Calculated properties

According to DFT-r2SCAN, the Σ13 coincidence site lattice (431)[-111] symmetric tilt boundary in body-centred cubic Fe (remark: r2SCAN probably overstates its magnetism) has a d_min(Fe-Fe) of 2.35 Å.